{"formula": "intermetallic La4Ru", "sg": "I41/amd, #141", "xc": "r²SCAN", "ρ_calc [g/cm³]": 6.30, "decomposition energy (negative if stable) [meV per atom]": -44, "cohesive energy of the solid [eV/atom]": 4.65, "DOS at EF [per eV per atom]": 1.03}
{"formula": "intermetallic LiPdBi", "sg": "I4mm, #107", "xc": "r²SCAN", "ρ_calc [g/cm³]": 9.55, "decomposition energy (negative if stable) [meV per atom]": 55, "cohesive energy of the solid [eV/atom]": 3.06, "DOS at EF [per eV per atom]": 0.35}
{"formula": "AgAl3P2Te2", "sg": "P-4m2", "case": "(001) surface", "xc": "HSE06, as a correction to r²SCAN+rVV10", "IP_HSE06 [eV]": 4.32, "depth of the HSE06 conduction band minimum below the vacuum level [eV]": 3.10}
{"formula": "intermetallic YCoNi", "sg": "Imma, #74", "xc": "r²SCAN", "magnetization M [Bohr magnetons per atom]": 0.0}